{"compound": "Pt2Cu", "space_group": "I4/mmm", "system": "(001) surface, 11.2 Å film", "method": "r²SCAN", "density of states within about 0.2 eV of the Fermi level [states/eV per atom]": 1.353}
{"compound": "Fe3Ga", "system": "(10-10) film, about 13 Å thick, with Ni for the outermost Fe", "method": "r²SCAN", "density of states within about 0.2 eV of the Fermi level [states/eV per atom]": 0.621, "spin polarisation near the Fermi level [%]": -45.11, "largest spin moment on one atom [μB]": 2.807}
{"compound": "Mg2LaPt", "space_group": "Cmcm", "system": "(010) facet, 5.2 Å film", "method": "GGA-PBEsol", "computed band gap [eV]": 0.00}
{"compound": "BaYCuSe3", "space_group": "P21/m", "system": "(010) facet, 6.1 Å film", "method": "vdW-DF-C09", "ionization energy [eV]": 4.14}
{"compound": "YNbSi", "space_group": "P4/nmm", "system": "(100) facet, 11.9 Å film", "method": "GGA-PBEsol", "surface energy [J/m2]": 1.96}
{"compound": "Mg2Sc3Ni3", "space_group": "P63/mcm", "system": "Mn substituting for Ni, 1 in 12", "method": "HSE", "density of states within about 0.4 eV of the Fermi level [states/eV per atom]": 0.622, "spin polarisation near the Fermi level [%]": -1.99, "net spin moment of the cell [μB]": 3.011, "largest spin moment on one atom [μB]": 4.308}
{"compound": "Cr3C2 (chrome carbide)", "space_group": "Cmcm", "system": "Ti_Cr defect (site 2 of 2), 1 in 18", "method": "GGA-PBEsol", "substitution energy [eV]": -1.06}
{"compound": "Be2Zn4SSe5", "space_group": "P3m1", "system": "neutral S_Se defect (site 5 of 5), 48-atom cell", "method": "HSE", "mean outward shift of the defect site's first shell of neighbours [Å]": -0.082, "largest shift of a host atom [Å]": 0.095}
{"compound": "TaNiSi", "space_group": "P-62m", "system": "As substituting for Si (next to 3 Ni and 6 Ta), 11.1% As", "method": "r²SCAN", "density of states within about 0.4 eV of the Fermi level [states/eV per atom]": 0.655}
{"compound": "BaMgBiF", "space_group": "P4/nmm", "system": "(100) facet, 13.9 Å film", "method": "HISS+SOC", "electron affinity [eV]": 2.15}
{"compound": "LuTaO4 (lutetium tantalate)", "space_group": "P2/c", "system": "Se_O defect (4-fold site), 1 in 16", "method": "HSE", "lattice constant a [Å]": 5.088, "lattice constant b [Å]": 5.931, "lattice constant c [Å]": 5.400, "mean distance from the doped site to its nearest neighbour [Å]": 2.489, "change in volume per atom [%]": 8.547}
{"compound": "Ir3InB", "space_group": "R-3m", "system": "Mg substituting for In, 1 in 7", "method": "r²SCAN", "density of states within about 0.4 eV of the Fermi level [states/eV per atom]": 0.380}
{"compound": "Sc2Co2Zn", "space_group": "Immm", "system": "(100) facet, 9.8 Å film", "method": "vdW-DF2", "remark": "doubtful: it includes the strain energy of another functional's geometry", "surface energy [J/m2]": 1.57}
{"compound": "Li4RuH6", "space_group": "R-3c", "system": "neutral O_i defect, 44-atom cell, from the pure elements", "method": "r²SCAN", "defect formation energy [eV]": -2.51}
{"compound": "MgPb6S7", "space_group": "C2/m", "system": "(001) surface, 9.1 Å film", "method": "HSE", "computed smallest direct gap [eV]": 2.018}
{"compound": "MgSnSi2O6", "space_group": "R3", "system": "sheet, 2 layers", "method": "HSEsol", "computed band gap [eV]": 3.64}